Calculated properties

Q: What does r²SCAN give for a (0001)-oriented hexagonal Mg₄Ca₃ surface (P6₃/m) (13.6 Å thick film)?
A: The work function is 3.2 eV.

Q: What does r²SCAN give for a (112̄0)-oriented rhombohedral AlPtSr₂ surface (R3m) (8.7 Å thick film)?
A: The work function is 3.0 eV.

Q: What does r²SCAN give for a (1 1 0)-oriented tetragonal Cu₅Pd₄ surface (I4/mmm) (11.3 Å thick film)?
A: The work function is 4.8 eV.

Q: What does PBEsol give for a (101̄1)-oriented trigonal Al₂LaC₂ surface (P3̄m1) (8.2 Å thick film) (remark: doubtful)?
A: The work function is 2.5 eV.